According to CCSD(T)//ωB97X-D3(BJ), the gas-phase dissociative electron attachment e⁻ + ReO2(NMe2) → ReO2 + NMe2⁻ (remark: not checked against measurements; some of this molecule's thresholds have a large triples correction) has a thermochemical threshold energy at 0 K of 4.03 eV. According to ωB97M-V//ωB97X-D3(BJ), the gas-phase dissociative electron attachment e⁻ + SnCpCl3 → SnCl3 + Cp⁻ (remark: not checked against measurements) has a thermochemical threshold energy at 0 K of 0.41 eV. At the ωB97M-V//ωB97X-D3(BJ) level, the gas-phase dissociative electron attachment e⁻ + SiBr(NMe2)2 → SiBr(NMe2) + NMe2⁻ (remark: not checked against measurements) shows a thermochemical threshold energy at 0 K of 1.36 eV. According to r2SCAN-D4//ωB97X-D3(BJ), the gas-phase dissociative electron attachment e⁻ + GaMe2(AsH3) → GaMe(AsH3) + CH3⁻ (remark: not checked against measurements) has a thermochemical threshold energy at 0 K of 1.72 eV. At the CCSD(T)//ωB97X-D3(BJ) level, dissociative ionization of gaseous WO2(OH)2 to WO2(OH)⁺ + OH + 2e⁻ by electron impact (remark: not checked against measurements) shows a thermochemical threshold energy at 0 K of 14.15 eV. At the B2GP-PLYP-D3(BJ)//ωB97X-D3(BJ) level, the gas-phase dissociative electron attachment e⁻ + BH(OMe)2 → BH(OMe)⁻ + OCH3 (remark: not checked against measurements) shows a thermochemical threshold energy at 0 K of 5.80 eV. At the B2GP-PLYP-D3(BJ)//ωB97X-D3(BJ) level, the gas-phase dissociative electron attachment e⁻ + ZrCl2(OEt) → ZrCl(OEt) + Cl⁻ (remark: not checked against measurements; a ground state's spin is unsure) shows a thermochemical threshold energy at 0 K of 1.91 eV. At the B2GP-PLYP-D3(BJ)//ωB97X-D3(BJ) level, dissociative electron attachment to gas-phase BrO2 yielding O⁻ and BrO (remark: not checked against measurements) shows a thermochemical threshold energy at 0 K of 0.77 eV. At the PBE0-D3(BJ)//ωB97X-D3(BJ) level, dissociative ionization of gaseous TaCl(OH) to TaCl⁺ + OH + 2e⁻ by electron impact (remark: not checked against measurements; a ground state's spin is unsure) shows a thermochemical threshold energy at 0 K of 12.98 eV. According to ωB97M-V//ωB97X-D3(BJ), the gas-phase dissociative ionization e⁻ + Mo(NtBu)2Me2 → Mo(NtBu)Me2⁺ + NtBu + 2 e⁻ (remark: not checked against measurements) has a thermochemical threshold energy at 0 K of 11.32 eV. According to PBE0-D3(BJ)//ωB97X-D3(BJ), the gas-phase dissociative electron attachment e⁻ + SnO(OH)2 → Sn(OH)2⁻ + O (remark: not checked against measurements) has a thermochemical threshold energy at 0 K of 1.74 eV. According to ωB97M-V//ωB97X-D3(BJ), the gas-phase dissociative ionization e⁻ + SiHI → SiH + I⁺ + 2 e⁻ (remark: not checked against measurements) has a thermochemical threshold energy at 0 K of 13.31 eV.